Computed values

Within LDA, Pd substituting for Cu in stannite Cu2ZnSnSe4 (1 in 8) is found to have a theoretical occupied-unoccupied gap of 0.000 eV.